Simulation summary

corundum (aluminum(III) oxide), Mg$_{\mathrm{Al}}$–Ge$_{\mathrm{Al}}$ pair, charge +1, spin 1/2, about C1 symmetry, nucleus: O with 4 Al at 1.84 to 2.06 Å, 2.73 Å from the atom with the most spin / r²SCAN on HSE06 geometries (remark: HSE06, which gave the structure, may spread the hole too far; in a test radical the isotropic part was over 25% off the all-electron value) / ¹⁷O A$_{iso}$: -5.24 MHz / anisotropic ¹⁷O hyperfine coupling constant b (A∥ = a + 2b): -9.07 MHz
monoclinic HfO2 [P21/c], S on O's site next to Ti on Hf's site, charge -2, spin 1, on the O site with 3 Hf at a mean 2.08 Å, about C1 symmetry, nucleus: O with 3 Hf at 2.09 to 2.21 Å and 1 Ti at 2.16 Å, 2.16 Å from the atom with the most spin / HSE06 / ¹⁷O A$_{iso}$: 1.20 MHz / anisotropic ¹⁷O hyperfine coupling constant b (A∥ = a + 2b): -1.45 MHz / ¹⁷O NQCC: 0.31 MHz / η$_{Q}$: 0.54 / spin-up minus spin-down electron count in the atom's Voronoi cell: 0.048 electrons / local p-channel spin population (PAW-sphere projection): 0.006 electrons
monoclinic zirconium(IV) oxide [P2$_{1}$/c], Co$_{\mathrm{Zr}}$ center, charge -2, spin 3/2, about C1 symmetry, nucleus: O with 2 Zr at 1.97 to 2.09 Å and 1 Co at 2.06 Å, 2.06 Å from the atom with the most spin / r²SCAN on HSE06 geometries (remark: in a test radical the isotropic part was over 25% off the all-electron value) / ¹⁷O A$_{iso}$: -14.5 MHz / anisotropic ¹⁷O hyperfine coupling constant b (A∥ = a + 2b): -2.65 MHz
ordered Hf$_{0.5}$Zr$_{0.5}$O$_{2}$ [Pc], Ta$_{\mathrm{Hf}}$–Sc$_{\mathrm{Hf}}$ pair, polar orthorhombic phase, Hf and Zr in alternate (001) planes, charge +1, spin 1/2, about C1 symmetry, nucleus: O with 1 Sc at 2.16 Å, 1 Hf at 2.25 Å and 1 Zr at 2.27 Å, with the most spin / DD-PBE0 on HSE06 geometries / ¹⁷O A$_{iso}$: -41.8 MHz / anisotropic ¹⁷O hyperfine coupling constant b (A∥ = a + 2b): -117 MHz / ¹⁷O NQCC: -13.4 MHz / spin-up minus spin-down electron count in the atom's Voronoi cell: 0.782 electrons